Simulation summary

[DFT-LDA] BiSb3Te4I4 (#156): bulk modulus B0 = 27 GPa